PbZrO3 [P2_1/m, monoclinic], -1.2% uniaxial deformation along [010] | PBEsol (remark: doubtful) | reciprocal of the direction-averaged inverse hole effective mass: 1.632 m_e
HfZrMo4O16 [C2, monoclinic] | PBEsol (remark: doubtful) | reciprocal of the direction-averaged inverse hole effective mass: 2.052 m_e
Mg3Zn3S4Se2 [P3m1], +1% uniaxial strain along [1-100] | r2SCAN | reciprocal of the direction-averaged inverse hole effective mass: 0.512 m_e | strain-induced change in total energy: 0.464 meV per atom | uniaxial stress σ (positive in tension): 0.723 GPa
CBr4N2S3 [Pna21] | r2SCAN+D3(BJ) (remark: doubtful) | reciprocal of the direction-averaged inverse hole effective mass: 3.074 m_e
CdAs2 [I4122], -0.8% biaxial strain in the (100) plane | HLE17 (remark: doubtful) | reciprocal of the direction-averaged inverse hole effective mass: 0.288 m_e; vs measured: unstrained CdAs2 (tetragonal, I4122): hole mass 0.346 m_e (single crystal, transverse, cyclotron resonance)
C8H8Br4 [P2_1/c, monoclinic] | r2SCAN+SOC | reciprocal of the direction-averaged inverse hole effective mass: 1.498 m_e
KCdPS4 [I-4, tetragonal] | TASK (remark: doubtful) | reciprocal of the direction-averaged inverse hole effective mass: 3.646 m_e
Mg2CdZnS4 [P3m1, trigonal] | PBEsol+D3(BJ) | reciprocal of the direction-averaged inverse hole effective mass: 0.534 m_e
KIrS2 [P-3m1] | TM | reciprocal of the direction-averaged inverse hole effective mass: 0.964 m_e
Ga2TeS [R3m, rhombohedral] | r2SCAN+D3(BJ) | reciprocal of the direction-averaged inverse hole effective mass: 0.424 m_e
Na4Au2I5Cl [C2/m, monoclinic] | r2SCAN | reciprocal of the direction-averaged inverse hole effective mass: 0.692 m_e
MgLu2SiSe6 [R-3] | r2SCAN | reciprocal of the direction-averaged inverse hole effective mass: 0.264 m_e
SrHOF [P6_3mc, hexagonal] | HSE06 (remark: doubtful: two programs disagree under PBEsol) | reciprocal of the direction-averaged inverse hole effective mass: 8.152 m_e
CaB4O7 [Cmcm, orthorhombic], +3.6% (001) biaxial strain | PBEsol | reciprocal of the direction-averaged inverse hole effective mass: 2.648 m_e | strain-induced change in total energy: 24.83 meV per atom | mean in-plane stress σ_∥ (positive = tensile): 12.43 GPa
Mg2VO3 [Immm, orthorhombic] | PBEsol | reciprocal of the direction-averaged inverse hole effective mass: 1.980 m_e | largest atomic spin magnetic moment: 2.299 μ_B
LiNbO3-type MgTiO3 [R3c], -1% biaxial strain in the (0001) plane | r2SCAN | reciprocal of the direction-averaged inverse hole effective mass: 1.858 m_e | strain-induced change in total energy: 2.552 meV per atom | mean in-plane stress σ_∥ (positive = tensile): -4.059 GPa